the Σ3 (110) twist grain boundary in diamond-cubic Ge by r2SCAN (remark: not checked against measurements) → Griffith work of fracture to the crystal's plain, relaxed surfaces 1.76 J m⁻², bulk cleavage energy on the grain boundary planes 2.41 J m⁻²
Σ9 (110) twist grain boundary in bcc Ta by r2SCAN (remark: not checked against measurements) → Griffith work of fracture to the crystal's plain, relaxed surfaces 4.57 J m⁻², bulk cleavage energy on the grain boundary planes 5.13 J m⁻²
hcp Os (11-22)[1-100] symmetric tilt grain boundary by r2SCAN (remark: not checked against measurements) → Griffith work of fracture to the crystal's plain, relaxed surfaces 7.25 J m⁻², bulk cleavage energy on the grain boundary planes 8.14 J m⁻²
Σ = 9 (111)_1/(-1-15)_2 asymmetrical tilt boundary about [1-10] in f.c.c. gold by r2SCAN (remark: not checked against measurements; may depend on the cell's size) → Griffith work of fracture to the crystal's plain, relaxed surfaces 1.67 J m⁻²
Σ = 11 (332) symmetrical tilt boundary about [1-10] in f.c.c. silver by r2SCAN (remark: not checked against measurements) → Griffith work of fracture to the crystal's plain, relaxed surfaces 1.53 J m⁻², bulk cleavage energy on the grain boundary planes 1.97 J m⁻²
the Σ3 (55-4)/(-1-18)[1-10] asymmetric tilt grain boundary in fcc Al by r2SCAN (remark: not checked against measurements) → Griffith work of fracture to the crystal's plain, relaxed surfaces 1.59 J m⁻², bulk cleavage energy on the grain boundary planes 2.10 J m⁻²
the (120) twin boundary in monoclinic ZrO2 by r2SCAN (remark: not checked against measurements) → Griffith work of fracture to the crystal's plain, relaxed surfaces 2.03 J m⁻², bulk cleavage energy on the grain boundary planes 3.55 J m⁻²
Σ25 (710)[001] symmetric tilt grain boundary in diamond-cubic Si by r2SCAN (remark: not checked against measurements) → Griffith work of fracture to the crystal's plain, relaxed surfaces 2.36 J m⁻², bulk cleavage energy on the grain boundary planes 3.11 J m⁻²
Σ3 (111)[1-10] symmetric tilt grain boundary in rock-salt TiC by r2SCAN (remark: not checked against measurements) → Griffith work of fracture to the crystal's plain, relaxed surfaces 10.64 J m⁻², bulk cleavage energy on the grain boundary planes 11.65 J m⁻²
Σ9 (221)[1-10] symmetric tilt grain boundary in diamond-cubic C by r2SCAN (remark: not checked against measurements) → Griffith work of fracture to the crystal's plain, relaxed surfaces 7.85 J m⁻², bulk cleavage energy on the grain boundary planes 9.15 J m⁻²
the (30-31)[1-210] symmetric tilt grain boundary in hcp Zr by r2SCAN (remark: not checked against measurements; r2SCAN puts another bulk phase lower; a lower structure may exist; may depend on the cell's size) → Griffith work of fracture to the crystal's plain, relaxed surfaces 3.01 J m⁻²
Σ89 (994)[1-10] symmetric tilt grain boundary in bcc W by r2SCAN (remark: not checked against measurements) → Griffith work of fracture to the crystal's plain, relaxed surfaces 4.76 J m⁻², bulk cleavage energy on the grain boundary planes 7.76 J m⁻²
Σ89 (850)[001] symmetric tilt grain boundary in fcc Ir by r2SCAN (remark: not checked against measurements) → Griffith work of fracture to the crystal's plain, relaxed surfaces 4.58 J m⁻², bulk cleavage energy on the grain boundary planes 6.60 J m⁻²
the Σ7 (41-50) twin boundary in WC-type MoP by r2SCAN (remark: not checked against measurements) → Griffith work of fracture to the crystal's plain, relaxed surfaces 3.88 J m⁻², bulk cleavage energy on the grain boundary planes 5.08 J m⁻²
Σ13(510) symmetric tilt grain boundary with a [001] tilt axis in bcc Fe by r2SCAN (remark: not checked against measurements; r2SCAN probably overstates its magnetism) → Griffith work of fracture to the crystal's plain, relaxed surfaces 3.61 J m⁻²
Σ99 (557)[1-10] symmetric tilt grain boundary in rock-salt TiN by r2SCAN (remark: not checked against measurements) → Griffith work of fracture to the crystal's plain, relaxed surfaces 4.18 J m⁻², bulk cleavage energy on the grain boundary planes 6.58 J m⁻²